According to r2SCAN meta-GGA, the β-NaAlO2 (110) surface (NaO termination above Na) has an E_surf of 1.45 J/m².
At the r2SCAN meta-GGA level, the AlPO4-31 (10-10) surface (O (out of 4 O) termination above AlPO, O, 3 O (out of 4 O) and AlPO3) shows an E_surf of 1.01 J/m².
According to r2SCAN meta-GGA, the MgZnS2 (010) surface (Pna2_1, No. 33) (MgZnS2 termination above MgZnS2, pattern: 1 of 2 that end so) has an E_surf of 0.56 J/m².
At the r2SCAN meta-GGA level, the PuRu3B2 (11-20) surface (P6/mmm, No. 191) (a half-occupied layer of Ru termination above PuRuB2) shows an E_surf of 2.18 J/m².
At the r2SCAN meta-GGA level, the (01-11) surface of Ho2O2S (P-3m1) (ending in O over Ho) shows an E_surf of 0.85 J/m².
At the r2SCAN meta-GGA level, the Sc3AlO (111) surface (Pm-3m, No. 221) (a half-occupied layer of O termination above Sc3Al) shows an E_surf of 1.44 J/m².
At the r2SCAN meta-GGA level, the Pd2OCl2 (112) surface (I4_1/amd, No. 141) (Cl termination above a half-occupied layer of Pd and PdO) shows an E_surf of 0.64 J/m².
At the r2SCAN+rVV10 level, the (110) surface of ThRhSb (F-43m) (ending in ThRhSb over ThRhSb) shows an E_surf of 1.40 J/m².
According to r2SCAN+rVV10, the Ge4SeS3 (001) surface (P-1, No. 2) (2 Ge termination above SeS) has an E_surf of 0.25 J/m².
According to r2SCAN meta-GGA, the AgZnAl2 (10-14) surface (R-3m, No. 166) (AgZnAl2 termination above AgZnAl2) has an E_surf of 0.64 J/m².
At the r2SCAN meta-GGA level, the MnPd5S (100) surface (P4/mmm, No. 123) (a half-occupied layer of MnPd2 termination above Pd3S) shows an E_surf of 1.44 J/m².
According to r2SCAN meta-GGA, the Sc6Mg2N (111) surface (Fm-3m, No. 225) (Sc3Mg termination above N) has an E_surf of 1.28 J/m².
According to r2SCAN+U, the La5MnOs3O16 (112) surface (P-1, No. 2) (a half-occupied layer of O termination above O) has an E_surf of 1.19 J/m².
At the r2SCAN meta-GGA level, the Heusler DyPd2Sn (111) surface (a half-occupied layer of Sn termination above Pd) shows an E_surf of 1.27 J/m².
At the r2SCAN meta-GGA level, the HfMoSi (001) surface (Pnma, No. 62) (Hf termination above Si) shows an E_surf of 2.59 J/m².
At the r2SCAN meta-GGA level, the H-type La2Si2O7 (010) surface (P-1, No. 2) (O termination above SiO) shows an E_surf of 0.86 J/m².
At the r2SCAN+rVV10 level, the MgGa2SnAs4 (001) surface (I-42m, No. 121) (a half-occupied layer of Ga termination above 2 As) shows an E_surf of 0.92 J/m².
According to r2SCAN meta-GGA, the Sc3O (11-21) surface (P6_3/mcm, No. 193) (a half-occupied layer of O termination above Sc) has an E_surf of 1.33 J/m².
According to r2SCAN meta-GGA, the Sr2LaPtO6 (010) surface (P2_1/c, No. 14) (O termination above O and Sr) has an E_surf of 1.14 J/m².
According to r2SCAN meta-GGA, the (331) surface of PtIn6Ga2O8 (Fm-3m) (ending in In2O (out of In3GaO) over half a plane of O, 2 O, InGa (out of In3GaO) and Pt) has an E_surf of 0.84 J/m².
According to r2SCAN+rVV10, the PbSn3Te4 (110) surface (Pm-3m, No. 221) (a half-occupied layer of Sn2Te2 termination above PbSnTe2) has an E_surf of 0.40 J/m².
At the r2SCAN meta-GGA level, the Y6P2TeSe3 (11-2) surface (C2/m, No. 12) (Y6P2TeSe3 termination above Y6P2TeSe3) shows an E_surf of 0.64 J/m².
According to r2SCAN meta-GGA, the hexagonal ErSi2 (0001) surface (a half-occupied layer of Si termination above Er) has an E_surf of 1.17 J/m².
According to r2SCAN+rVV10, the (100) surface of Cd5TeS4 (I-4m2) (ending in Cd5TeS4 over Cd5TeS4) has an E_surf of 0.50 J/m².
According to r2SCAN meta-GGA, the YPt2Sn (11-20) surface (P6_3/mmc, No. 194) (YPt2Sn termination above YPt2Sn) has an E_surf of 1.34 J/m².
According to r2SCAN meta-GGA, the Sr6FeIr2O12 (100) surface (C2/m, No. 12) (a half-occupied layer of Fe termination above Sr) has an E_surf of 1.15 J/m².
According to r2SCAN+U, the ilmenite-type CoTiO3 (10-11) surface (O termination above Co) has an E_surf of 1.38 J/m².
According to r2SCAN meta-GGA, the (110) surface of NbNi4Rh (F-43m) (ending in half a plane of Ni over NbNi2Rh) has an E_surf of 2.60 J/m².
According to r2SCAN+rVV10, the Er(OH)2Cl (10-1) surface (P2_1/m, No. 11) (Cl (out of OCl) termination above Er, O (out of OCl) and H) has an E_surf of 0.85 J/m².
According to r2SCAN meta-GGA, the (011) surface of CaCu2Al5 (Immm) (ending in half a plane of Ca over Al) has an E_surf of 1.32 J/m².
At the r2SCAN+rVV10 level, the Au3TaTe4 (110) surface (P-43m, No. 215) (a half-occupied layer of Au2Te2 termination above AuTaTe2) shows an E_surf of 0.56 J/m².
At the r2SCAN meta-GGA level, the (110) surface of Li4NpO5 (I4/m) (ending in Li over O and Li) shows an E_surf of 0.59 J/m².